CsSr4Pt2Ag2 (space group Immm) / DFT (PBE) / mass density: 5.59 g/cm³ / energy above the convex hull of competing phases: 42 meV/atom / cohesive energy: 3.06 eV atom⁻¹ / D(EF): 0.46 per eV per atom
MoS3 (space group P2_1/m) / r2SCAN+rVV10 / mass density: 3.88 g/cm³ / energy above the convex hull of competing phases: 292 meV/atom / cohesive energy: 4.26 eV atom⁻¹